At the DFT-PBEsol level, the (110) surface of Ta5Pt (C2/m) (6.3 Å film) shows a WF of 3.96 eV.

At the DFT-PBEsol level, a substitutional sulfur impurity at the nitrogen site in Yb<sub>2</sub>CN<sub>2</sub>O<sub>2</sub> (P-3m1) (site fraction 1/8) shows a mean density of states in a window of roughly ±0.4 eV centred on E<sub>F</sub> of 3.537 states/eV per atom.

At the rVV10 level, Ga<sub>2</sub>TeS (C2/m) shows a formation energy per atom of -0.50 eV atom⁻¹.

According to DFT-PBEsol, Nb substituting for Hf in MgHfPt2Bi2 (Fdd2) (1 in 4) has a mean density of states in a window of roughly ±0.4 eV centred on E<sub>F</sub> of 0.213 states/eV per atom.

At the DFT-HSE06 level, a (010) thin film of Au-Cu compound Au<sub>5</sub>Cu (thickness ≈ 8 Å, indexed as {11-20} in the underlying hexagonal cell, Li substituted for the outermost Au) shows a computed band gap E<sub>g</sub> of 0.00 eV.

According to DFT-r2SCAN, a neutral S-on-Se antisite (site 3 of 4) in TaPt2S2Se4 (Cm) (27-atom cell, from the pure elements) (remark: doubtful: it includes the strain energy of another functional's geometry) has a formation enthalpy of -0.02 eV.

At the DFT (LDA) level, a substitutional chlorine impurity at the sulfur site in Ti<sub>4</sub>C<sub>2</sub>SSe (P-6m2) (site fraction 1/4) (remark: doubtful: it includes the strain energy of another functional's geometry) shows a substitution energy of 0.97 eV.

At the r2SCAN+D3(BJ) level, the (100) surface of Ag2HgGeSe4 (I-42m) (14.7 Å film) shows an electron affinity of 5.34 eV.

According to r2SCAN+D3(BJ)-ATM, Ga substituting for Ta in ferroelectric LiTaO3 (R3c) (12.5% Ga) has a net spin magnetisation per cell of 2 μ_B and a largest on-site spin moment of 0.559 μ_B.

At the r2SCAN+SOC level, RhPdIn2 (P4/mmm) shows a mean density of states in a window of roughly ±0.4 eV centred on E<sub>F</sub> of 0.426 states/eV per atom.

According to TM, La<sub>4</sub>Sn<sub>3</sub>PbO<sub>4</sub> (lanthanum tin lead oxide) (I4mm) has an atomic volume of 23.1 Å^3/atom.

According to r2SCAN+D3(BJ), P substituting for S (site 2 of 2) in Cd5OS4 (I-4m2) (1 in 12) has a net spin magnetisation per cell of 1 μ_B and a largest on-site spin moment of 0.419 μ_B.

At the DFT-PBEsol level, Hf<sub>4</sub>Ti<sub>4</sub>C<sub>5</sub> (hafnium titanium carbide) (R3m) (remark: doubtful: the average over energy may be far from the value at the Fermi level itself, and can even change the other way) shows a mean density of states in a window of roughly ±0.4 eV centred on E<sub>F</sub> of 0.471 states/eV per atom.

According to DFT-r2SCAN, the (100) surface plane of TaB<sub>2</sub> (tantalum boride) (I4<sub>1</sub>/amd) (6.4 Å thick) has a WF of 5.26 eV. Experimentally, TaB2 (P6/mmm) has a work function of 4.06 eV (extrapolated to 0 K from linear high-temperature dependence).

According to DFT-PBEsol, the Sr-Ag-Cu compound SrAgCu (I-4m2) has a mean density of states in a window of roughly ±0.2 eV centred on E<sub>F</sub> of 0.410 states/eV per atom, a Hill shear modulus of 18.55 GPa, an E<sub>Hill</sub> of 49.59 GPa, an elastic stiffness c11 of 63.67 GPa, an elastic stiffness c12 of 37.67 GPa and an elastic stiffness c13 of 43.31 GPa.

At the r2SCAN+D3(BJ) level, HfZr<sub>3</sub>Se<sub>6</sub>Te<sub>2</sub> (P3m1) shows a lattice parameter a of 3.826 Å and a lattice constant c of 25.37 Å.